Calculated properties

Q: What does r2SCAN give for an O vacancy in amorphous InGaZnO4 of low density (4.75 g/cm³) (168-atom sample no. 7) (remark: a learned potential made the glass; not checked against measurements)?
A: The minimax barrier for long-range diffusion starting at the lowest-energy site, charge state +2 is 1.47 eV.